{"formula": "InAl3P2Sb2", "sg": "Cmm2", "case": "neutral Al-on-In antisite, 32-atom cell, from the pure elements", "xc": "PET-OMat-S+D3(BJ) (machine-learned potential)", "formation energy [eV]": -0.4}
{"formula": "C4 Ge7 Si1", "sg": "P3m1, #156", "case": "neutral C vacancy defect (Vac_C) (site 4 of 4), 36-atom supercell, referenced to the pure elements", "xc": "DFT-LDA", "remark": "doubtful: it includes the strain energy of another functional's geometry", "formation energy [eV]": 0.7}
{"formula": "cubic Laves phase PuPt2", "case": "neutral Pu vacancy defect (Vac_Pu), 24-atom supercell, Pt-rich conditions", "xc": "DFT (r2SCAN)", "remark": "doubtful: it includes the strain energy of another functional's geometry", "formation energy [eV]": -1.3}
{"formula": "Mg4 N8 Nb3 Zr1", "sg": "R-3m, #166", "case": "neutral native N interstitial (N_i), 32-atom supercell, referenced to the pure elements", "xc": "mBEEF", "remark": "doubtful: it includes the strain energy of another functional's geometry", "formation energy [eV]": 3.2}